DFT results

* Si vacancy near the interface of nitrided SiO2 on Si(110), d = 8.4 Å into Si from interface 1, 4 bonded Si neighbours: hybrid DFT (HSE06) (remark: one site in one model) net spin moment (charge state -2) 0.00 μB, shortest distance across the vacancy, Si-Si (charge state -2) 2.60 Å